DFT results

Within SevenNet-l3i5 (machine-learned potential), CsRbHCl (R3m) is found to have an incompressibility of 5 GPa.
Fe₂Co₇Si₃ (Immm) was studied in SevenNet-0 (machine-learned potential), where its incompressibility equals 195 GPa.
Within PBEsol, Ti2B (C2/m) is found to have an incompressibility of 160 GPa.
Within PBEsol, CuPSe (Pnma) is found to have an incompressibility of 81 GPa.
Within GAM, RbNaMgCdBi₂ (Pmm2) is found to have an incompressibility of 14 GPa.
Within SevenNet-0 (machine-learned potential), Ca₄BiSb₃O₁₄ (C2/m) is found to have an incompressibility of 126 GPa.
Within PET-OMat-S (machine-learned potential), RbCaVI₄Cl₂ (C2) is found to have an incompressibility of 11 GPa.
Cd6Te3S2Se (Cm) was studied in PET-OMat-S (machine-learned potential), where its incompressibility equals 41 GPa.
Within PET-MAD-S 1.6+D3(BJ) (machine-learned potential), Cd₃Zn₂S₂Te₃ (R3m) is found to have an incompressibility of 49 GPa.
Ca4Ir4Ru3Au (P2/m) was studied in r2SCAN, where its incompressibility equals 157 GPa.
Within PET-OMat-S (machine-learned potential), Nb4Ru5Co (C2/m) is found to have an incompressibility of 234 GPa.
Hf2MoPtSi2 (Pmn21) was studied in PET-MAD-S 1.6 (machine-learned potential), where its incompressibility equals 177 GPa.
Within PBEsol, Fe₄Co₃ (R3̄m) is found to have an incompressibility of 221 GPa.
Within MACE-MPA-0 (machine-learned potential), Ni₆Fe₄CoPt (P1) is found to have an incompressibility of 189 GPa.
Hf5NbRu6 (Immm) was studied in PET-MAD-S 1.6 (machine-learned potential), where its incompressibility equals 151 GPa.
Hf₃Rh₂PdAl₃ (P6̄2m) was studied in PBEsol, where its incompressibility equals 160 GPa.